Simulation summary

Task: estimate the HSE06 result for Ta on Hf's site next to Zr on Hf's site in HfO2 (Pca21) (charge 0, spin 1/2, about C1 symmetry, nucleus: Hf with 7 O at 2.04 to 2.24 Å, 3.5 Å from the atom with the most spin) (remark: hardly checked against measurements for such a metal; the electron may be partly the host's own; the isotropic part lacks core polarization).
Answer: smallest-magnitude principal value of the ¹⁷⁷Hf hyperfine tensor 7.34 MHz, principal component of A(¹⁷⁷Hf) with the second-largest magnitude 7.86 MHz and principal component of A(¹⁷⁷Hf) with the largest absolute value 8.39 MHz